Calculated properties

hydroxylated monoclinic HfO2(001), with 7.6 bridging OH per nm², N atom (in C9H17N2Zr; bonded to 2 C and Zr, and to Hf of the surface; one of 2 alike) of the adsorbed product of the step O-H* + ZrCp(NMe2)3 → O-Zr(C5H5)(NMe2)2* + HNMe2, coverage 0.95 per nm² by PBEsol ΔSCF on r²SCAN+rVV10 geometries (remark: its lab check passed, but had no case like this; the product may have lower forms) -> EB(N 1s) (adsorbate-free surface E_vac = 0, calibrated to one experimental line) 402.89 eV
gaseous HfCl3I, name: trichloroiodohafnium by binary-encounter-Bethe (BEB) theory on G0W0 levels//ωB97X-D3(BJ) (remark: not checked against measurements) -> electron-impact ionization rate constant (Maxwellian EEDF, Te = 2 eV) 4.6e-16 m³/s, electron-impact ionization rate constant (Maxwellian EEDF, Te = 3 eV) 4.2e-15 m³/s, electron-impact ionization rate constant (Maxwellian EEDF, Te = 5 eV) 2.9e-14 m³/s, electron-impact ionization rate constant (Maxwellian EEDF, Te = 10 eV) 1.5e-13 m³/s
β-Si3N4 (0001) slab with 6.0 surface NH2 and 6.0 surface NH per square nanometer, etch step (*N)2(*NH)SiF + HF(g) + HF(g) → (*N)2SiF2···*NH2 + HF(g) (HF adding across the Si-N back bond (to *NH), with a second HF as the proton's relay), surface area of 1.50 nm² per cell by r²SCAN+rVV10 (remark: not checked against measurements) -> ΔE_rxn (separated reactants → separated products) 0.05 eV, ΔE_rxn (separated reactants → adsorbed products, before desorption) -0.71 eV, desorption energy of the product molecule 0.76 eV
ditantalum silicide (I4/mcm, no. 140), freestanding 0.73 nm (110) film, 7-atomic-layer slab, Ta-terminated on both sides, unrelaxed spacing of 0.75 Å to the subsurface Si layer by RPBE on rescaled r²SCAN geometries (remark: this method missed its lab check on elements' work functions) -> Φ 3.90 eV
the reaction Al(CH3)2Cl* → Al(CH3)Cl* + CH3* on Al-terminated Al3Ta(110) precovered with 17.9 Ta per nm², 1.4 nm² cell by harmonic transition-state theory on r²SCAN+rVV10//rev-vdW-DF2 (remark: the same calculation in rev-vdW-DF2 missed its lab check on clean surfaces' barriers; a bond is so stretched that an adsorbate may be little more than its pieces; an adsorbed state may be short-lived; it may split as it lands; no saddle, as the path falls straight to the products; may be too fast, as any rise to the separated fragments isn't counted; further bonds break past the saddle) -> log10 of the forward rate coefficient in s⁻¹ at 200 °C 12.4, log10 of the forward rate coefficient in s⁻¹ at 300 °C 12.5, log10 of the forward rate coefficient in s⁻¹ at 400 °C 12.5
the aqueous cleavage of the Si-O bond of SiF3-OSi(OH)3 (a cluster model of SiO2) by acid hydrolysis with H3O⁺, 2 further explicit waters, etchant at 1 mol/L, associative path by r²SCAN-D4/SMD//B3LYP-D4 (remark: this method missed its lab check; probably too high, as the hydronium must stay beside the bond) -> G(reactant complex) − G(separated reactants) at 25 °C 20.0 kJ mol⁻¹, G_rel of the 1st TS (forming Si–O bond, 25 °C, zero at separated reactants) 46.0 kJ mol⁻¹, G_rel of the 1st intermediate (adduct, T = 25 °C, referenced to separated reactants) 38.8 kJ mol⁻¹, G_rel(TS2) at 25 °C (Si–O bond making, isolated reactants = 0) 68.5 kJ mol⁻¹, second-intermediate free energy referenced to the free reactants (adduct, 25 °C) 61.2 kJ mol⁻¹, Gibbs energy ΔG at 25 °C of the third intermediate (an adduct) referenced to infinitely separated reactants 54.5 kJ mol⁻¹
4H-carborundum, Al in an interstitial position (Al_{i}), 4H phase, in the +1 charge state by r²SCAN + T-matrix (remark: not checked against measurements; the defect's scattering is probably a little low; a charged defect's resonance can depend on the cell's size) -> lowest resonant phonon-scattering frequency, sharp or broad, from the scattering phase shifts 6.1 THz
bare (111)-oriented rhodium surface, ordered monolayer of the phosphonic acid C10H6F17O3P (R-PO(OH)2 → RPO3H* + ½ H2, R = 1H,1H,2H,2H-perfluorodecyl), surface density 3.22 molecules per nm², 2 in each cell by optB88-vdW on rev-vdW-DF2 geometries (remark: not checked against measurements; noisy by about 0.05 eV) -> substrate work function before coating 5.47 eV
BN (F-43m), C on B's site next to a vacancy of B, charge +1, spin 3/2, about Cs symmetry, nucleus: C with 4 N at 1.45 to 1.52 Å, part of the defect, 4.08 Å from the atom with the most spin by DD-PBE0 on HSE06 geometries -> ¹³C Fermi contact term a -5.19 MHz, b(¹³C) (where A∥ = a + 2b) 0.62 MHz, site spin magnetisation (Voronoi-cell integration) -0.006 electrons
a-InGaZnO4 (low density, 4.75 g/cc), Zn atom (neighbours O at 1.89, 1.95 and 2.23 Å; nearest metal Zn at 2.74 Å; 4.93 Å from the defect) at an O vacancy holding one H (charge 0; as H on metal; the missing O was bonded to 1 In and 3 Zn; nearest metals Zn at 1.8 Å, Zn at 1.9 Å, In at 2.1 Å, Zn at 2.3 Å and Zn at 3.4 Å) by LAK on r²SCAN geometries (remark: a learned potential made the glass; this form is never the stable one in HSE06) -> atomic s spin population ρs in the PAW sphere 0.037 electrons, p-orbital spin population in the atom's PAW sphere 0.040 electrons, d component of the site-projected spin magnetisation (PAW sphere) 0.018 electrons
wurtzite aluminium nitride (P6_3mc, no. 186), Si-vacancy pair (Si_{Al}–Va_{N}), charge -1, spin 1/2, about Cs symmetry, nucleus: Si with 3 N at 1.83 to 1.87 Å, part of the defect, 2.78 Å from the atom with the most spin by HSE06 (remark: the isotropic part lacks core polarization) -> isotropic part of the ²⁹Si hyperfine tensor 19.2 MHz, silicon-29 dipolar hyperfine coupling constant (A∥ − A_iso)/2 -3.16 MHz
amorphous form of In2O3, O atom (bonded to 3 In at 2.08 to 2.15 Å), pristine structure from quench run 6 by LAK on r²SCAN geometries (remark: such values missed their lab check; a learned potential made the glass) -> ¹⁷O NMR quadrupolar coupling parameter C_Q 3.47 MHz
α-quartz silicon(IV) oxide (P3_221, no. 154), C-Ga pair (C_{Si}–Ga_{Si}), most stable geometry for each charge state by HSE06 (remark: not checked against measurements) -> E_f(strained) − E_f(unstrained) for q = -1 at EF = E_VBM, hydrostatic ΔV/V0 = -1.5% -61 meV, E_f(strained) − E_f(unstrained) for q = -1 at EF = E_VBM, hydrostatic ΔV/V0 = +1.5% 62 meV, formation energy at -2% (001) biaxial strain relative to the unstrained crystal, charge state -1, Fermi level at the valence band maximum -127 meV, formation energy at +2% (001) biaxial strain relative to the unstrained crystal, charge state -1, Fermi level at the valence band maximum 124 meV, change in defect formation energy at -1% strain under uniaxial stress along [100] for charge state -1, most favorable orientation, Fermi level at the VBM -62 meV, change in defect formation energy at +1% strain under uniaxial stress along [100] for charge state -1, most favorable orientation, Fermi level at the VBM -19 meV
amorphous ZrSiO4 network, reaction Si-O + H2 → Si-H + H-O of one molecule with one Si-O bond, at one 1.67 Å bond picked for a low product, with the attacked Si bonded to 4 O, and the leaving O to 1 Si and 2 Zr at angles of 98° and 105° to the bond, in the product by r²SCAN+rVV10 (remark: a learned potential made the glass) -> Si(attacked)–O(leaving) distance 2.76 angstrom, distance from the molecule-derived attacking H to the attacked Si site 1.47 angstrom, H···H distance (attacking atom of the molecule to transferred atom) 2.76 angstrom, distance between the leaving-group oxygen and the transferring hydrogen 0.98 angstrom
the reaction Si(CH3)3(OH)* → Si(CH3)3* + OH* on W(110) by harmonic transition-state theory on optB88-vdW//rev-vdW-DF2 (remark: the same calculation in rev-vdW-DF2 missed its lab check on barriers) -> log10 of the forward rate coefficient in s⁻¹ at 200 °C 4.0, log10 of the forward rate coefficient in s⁻¹ at 300 °C 5.2, log10 of the forward rate coefficient in s⁻¹ at 400 °C 6.1, lg(k_rev/s⁻¹) at 300 °C, site-normalised, unit coverages 2.9, log10 of the reaction probability per incident gas molecule at 300 °C -2.2
H-modified Mo(110) (1.2 H nm⁻² added to the bare surface), recoil ejection of Mo from the surface, outward normal kick, Mo site with 10 Mo-Mo and 1 Mo-H bonds to the surface, 1.11 Å down from the uppermost atom, 0.84 nm² surface cell at 0 K by RPBE on r²SCAN geometries (remark: the same calculation in r2SCAN missed its lab check on differences between elements' cohesive energies) -> unrelaxed removal energy of neutral Mo (all atoms fixed) 7.11 eV
Hf0.5Zr0.5O2, polar orthorhombic phase (Pca21), coherent with the (011) plane of the polar phase at -2% biaxial strain, in its own most stable orientation, one SQS supercell (Hf16Zr16O64) by LDA (remark: not checked against measurements) -> film energy relative to the polar orthorhombic phase (Pca2_1) film 0.0 meV per formula unit
hydrogen-doped Zn2SnO4 (P4122) (H on 1.56% of O sites, 7.7 × 10²⁰ H atoms per cm³), q = 0 dopants repeated periodically, site bonded to 3 Zn and 1 Sn, r2SCAN lattice constants of the undoped host, site point group 1, spin-orbit omitted by r2SCAN (remark: not checked against measurements) -> number of delocalised electrons contributed per dopant 1
(100) silicon with a 2×1 dimer reconstruction and every dimer atom singly H-terminated, etch step (*Si)2(*SiH)SiH + H2O2(g) → (*Si)(*SiH)SiH(OH) + *Si(OH) (H2O2 breaking the Si-Si back bond; biaxially strained by -2%), simulation cell of 1.14 nm² by r²SCAN+rVV10 -> ΔE_ZPE for forming the product from the separated reactants 0.07 eV
WC (P-6m2), dissolved Rh, rich limits set by the pure elements or spontaneous vacancies, ignoring other compounds by r2SCAN (remark: this method missed its lab check; this route is in doubt) -> activation energy for C-vacancy-mediated diffusion at equilibrium under W-rich conditions, referenced to the most stable site 9.83 eV, equilibrium activation energy for diffusion by the C vacancy mechanism, relative to its most stable site (C-rich limit) 11.22 eV
SiO2 on Si0.75Ge0.25(001) coherently strained to Si, Si dangling bond (backed by two Si and one Ge, a centre of the Pb family) with added H near the interface, located in Si0.75Ge0.25, interface 1 at a distance of 0.9 Å by r2SCAN (remark: one site in one model; a lower structure may be missing; the same calculation in HSE06 missed its lab check) -> E_bind(H) referenced to H interstitial 8.3 Å deep in Si0.75Ge0.25, EF at valence-band maximum of Si0.75Ge0.25, positive for binding 2.39 eV, Eb (positive = bound) vs. H_i at 8.3 Å depth in Si0.75Ge0.25, EF = (EV + EC)/2 of Si0.75Ge0.25 2.60 eV, H binding energy, interstitial reference 8.3 Å into the Si0.75Ge0.25 (positive = bound), n-type limit with EF at the Si0.75Ge0.25 CBM 2.08 eV
CO2 adsorbed at the bare (110) facet of InP, molecular adsorption, coverage 0.68 nm⁻² by r²SCAN+rVV10 -> net Bader charge of the adsorbate -0.05 e, adsorbate-induced shift of the vacuum level -0.11 eV
bare buckled-dimer Ge(100)-p(2×2) + O (0.8 nm⁻²), recoil ejection of Ge from the surface, kick along the outward normal to Ge, 2 Ge-Ge and 1 Ge-O bonds to the surface, 0.07 Å below the highest atom, 1.28 nm² cell at 0 K, one trajectory at 6.258 eV recoil by r²SCAN molecular dynamics -> angle between the GeO velocity and the surface normal at the moment of escape 66 °, lateral center-of-mass kinetic energy of GeO upon detachment from the surface 1.30 eV, internal kinetic energy of GeO at the moment of escape 0.21 eV, slab kinetic energy at the moment of GeO escape 0.28 eV, greatest atomic displacement in the substrate at the instant the recoiling GeO escapes 1.41 angstrom
α-aluminum(III) oxide (R-3c, no. 167), Co-on-Al substitution (Co_{Al}), spin magnetic moments of 3 and 2 μB in charge states -1 and -2, respectively by r2SCAN (remark: such energies were too low in their lab check) -> vertical emission energy for radiative electron capture at charge state -1 0.36 eV, vertical excitation energy from the defect level to the CBM, initial charge state -2 2.52 eV, vertical emission energy for recombination of a valence band hole with the defect in charge state -2 4.63 eV, vertical hole photoionization energy of the defect in charge state -1 6.79 eV
the reaction Ni(acac)2* → Ni(CH3C(O)CC(CH3)O)(acac)* + H* on Al/Ni-terminated NiAl(110) precovered with 1.2 acac per nm², 1.64 nm² cell, acac: acetylacetonate by optB88-vdW//rev-vdW-DF2 (remark: the same calculation in rev-vdW-DF2 missed its lab check on clean surfaces' barriers; the barrier may be far too high, as the path may not begin at the reactant's lowest pose) -> activation energy (Ea) relative to the adsorbed reactant state 2.06 eV
interstitial O near the interface of nitrided SiO2 on Si(110), 0.4 Å into the amorphous SiO2 from interface 2, bonded to 2 Si at charge 0, Fermi level at the VBM of Si, against O2 molecules by HSE06 (remark: one site in one model; the defect moves or rebonds away from this site; not checked against measurements) -> formation energy, charge state 0 -3.83 eV
(001) facet of SnF4, reaction Sn* + F* + Htfac(g) → Sn(tfac)* + HF(g) (tfac = trifluoroacetylacetonate) at a top Sn atom (originally bonded to 6 F), surface area of 1.65 nm² per cell by ωB97M-V//r²SCAN+rVV10 (remark: not checked against measurements) -> reaction energy of the ligand's uptake -0.35 eV
reactant complex of the gas-phase protolysis MoCp2Cl2 + N2H4 → Mo(NH2NH)CpCl2 + CpH, total electron spin 0 by r²SCAN-D4//ωB97X-D3(BJ) (remark: not checked against measurements) -> ΔH_298 with respect to the isolated reactants -33.7 kJ mol⁻¹
an extra Rh atom in amorphous SiO2 of low density, charge +1, Fermi level at mid-gap, mean over cells' lowest sites by PBEsol on r²SCAN geometries (remark: not checked against measurements; the glass is a bond-switching model) -> insertion energy relative to bulk Rh 4.77 eV, formation energy with μ_Rh set to the energy of an isolated Rh atom -1.90 eV
aqueous-phase Si–O bond cleavage of Si(NH2)(OH)2–OSiH3 (silicon oxynitride cluster) by HF2⁻ in the presence of NH4⁺, extra explicit H2O: 3, etchant: 1 mol/L, preassociated, mechanism: associative by B3LYP-D4/C-PCM (remark: this method missed its lab check; probably overstates the barrier, as another protonated group would leave first; a lower path may exist) -> Gibbs energy change at 25 °C on going from the structure at the foot of the ωB97M-V barrier to the one at its top 71.6 kJ mol⁻¹
rhodium aluminide (Pm-3m, no. 221), Zn diffusion by exchange with a vacancy, substitutional on the Rh site, paired with a Rh vacancy, chemical potentials limited by the elemental phases or spontaneous vacancy formation, competing compounds neglected by RPBE on r²SCAN geometries (remark: the same calculation in r2SCAN missed its lab check; an upper bound; diffusion in real samples may be far faster) -> diffusion activation energy at the equilibrium vacancy concentration under Rh-rich conditions 4.61 eV, diffusion activation energy at the equilibrium vacancy concentration under Al-rich conditions 3.03 eV
interstitial C atom close to the interface between SiO2 and 4H-SiC(11-20), 0.7 Å into 4H-SiC from interface 2, bonded to 1 C + 3 Si at charge +2 and to 1 C + 3 Si at charge -2 by HSE06 (remark: one site in one model; its depth differs with its charge; this method missed its lab check) -> isotropic C-13 hyperfine parameter of the atom with the largest spin population, charge +1 86.9 MHz